Au1 Pd9 Sn2 in P4/mmm / r²SCAN / total DOS at the Fermi energy calculated with SOC: 0.72 per eV per atom
AgTe2Se in I4/mmm / r²SCAN+rVV10 / total DOS at the Fermi energy calculated with SOC: 0.50 per eV per atom
B2 Ir1 Ni1 Sr1 in I-4m2 / r²SCAN / total DOS at the Fermi energy calculated with SOC: 0.35 per eV per atom
Rb2Co3AcF12 in R-3 / r²SCAN+U / total DOS at the Fermi energy calculated with SOC: 0.29 per eV per atom
Cu1 O4 Pt1 in P21/c / r²SCAN / total DOS at the Fermi energy calculated with SOC: 0.35 per eV per atom / cohesion energy calculated with SO coupling: 3.91 eV/atom
Ca1 Ga2 La1 Pt8 in P6/mmm / r²SCAN / total DOS at the Fermi energy calculated with SOC: 0.45 per eV per atom
Ti3RhPt2 in P4/mmm / r²SCAN / total DOS at the Fermi energy calculated with SOC: 0.75 per eV per atom / cohesion energy calculated with SO coupling: 5.81 eV/atom
Tl3Cu2PaS6 in C2/m / r²SCAN+rVV10 / total DOS at the Fermi energy calculated with SOC: 0.06 per eV per atom
Ni2 Ta1 Te2 in Pnma / r²SCAN+rVV10 / total DOS at the Fermi energy calculated with SOC: 0.46 per eV per atom
Co1 Mg14 Sn1 in P-6m2 / r²SCAN / total DOS at the Fermi energy calculated with SOC: 0.36 per eV per atom
Ag5 Sn1 in C2 / r²SCAN / total DOS at the Fermi energy calculated with SOC: 0.29 per eV per atom
C1 La6 Pt3 in P21/c / r²SCAN / total DOS at the Fermi energy calculated with SOC: 0.81 per eV per atom / cohesion energy calculated with SO coupling: 5.41 eV/atom